Computed values

DFT (r2SCAN) predicts that S at the coincidence interface of Mo(110) with TiN(001) (substituting for Mo 1.5 Å from the interface plane, one solute atom per 0.84 nm², matched at 12:10 surface cells, rotated by 26.2°, TiN strained by -1.9% and -4.1%) (remark: not checked against measurements; an idealized interface, with no sites tried inside the TiN; the solute relaxes over 1 Å off that site) has a solute binding energy relative to a substitutional site in bulk Mo, negative if bound of -2.31 eV. HSE06 on r²SCAN geometries predicts that a Ga atom (bonded to 4 O at 1.80 to 1.93 Å) in a-InGaZnO4 obtained at a quenching rate of 3 K ps⁻¹ (quenched, defect-free, sample ID 4) (remark: such values missed their lab check; a learned potential made the glass) has a ⁷¹Ga quadrupolar coupling constant C_Q of -15.8 MHz. rev-vdW-DF2 gives N adatom on freestanding monolayer 1T-HfS2 (remark: the same atoms are lower as another defect; not checked against measurements) a neutral defect formation energy referenced to N2 gas of 3.02 eV. rev-vdW-DF2 gives the decomposition of surface-bound CH2C(CH)OH to surface-bound CH2C(CH)O and hydrogen adatom on Ru(0001) (remark: not checked against measurements) an energy of reaction with all species adsorbed separately of -0.26 eV. DFT (r2SCAN) gives a phosphorus–vacancy defect pair (P_Si–V_Hf) in zircon-type HfSiO4 (charge -1, C1 symmetry, atom: the defect's P, with 4 O as neighbours) (remark: further local modes may be missing) an Einstein frequency along the stiffest axis (all other atoms fixed) of 830 1/cm, a single-atom vibrational frequency along the axis of intermediate stiffness with all other atoms frozen of 724 1/cm and a single-atom vibrational frequency in the softest direction with all other atoms frozen of 667 1/cm. r²SCAN+rVV10 gives a gain peak (mostly the antisymmetric C-H stretch of CH3 bonded to C) in the infrared difference spectrum (after less before, reacting groups only, field normal to the surface, 20 cm-1 line width) of the step Hf(NEtMe)4 → Hf(NEtMe)3* + NEtMe* on bare β-Si3N4(0001) (1.5 nm² cell) (remark: not checked against measurements; the product may have lower forms) an infrared intensity per cell of a single line as high as the gain peak of 16 km/mol. PBEsol on rescaled RPBE geometries predicts that one hydrogen atom captured by a single vacancy in Fe (space group Im-3m, cubic) (ferromagnetically ordered) (remark: not checked against measurements) has a log₁₀(N_vac/N_host) for a trapped H fraction of 0.5 at T = 100 °C of -11.2, a log₁₀(N_vac/N_host) for a trapped H fraction of 0.5 at T = 400 °C of -6.4 and a log₁₀(N_vac/N_host) for a trapped H fraction of 0.5 at T = 800 °C of -4.3. PBE0-D3(BJ) predicts that the gas-phase reaction P(OiPr)3 + NH3 → P(NH2)(OiPr)2 + iPrOH has an absolute wavenumber of the transition state's imaginary normal mode of 130 1/cm, a dTS(N-H), breaking bond of 1.622 Å, a dTS(P-O), breaking bond of 1.972 Å, an interatomic distance between oxygen and hydrogen in the transition state, for the bond that forms of 1.012 Å and an interatomic distance between phosphorus and nitrogen in the transition state, for the bond that forms of 1.894 Å.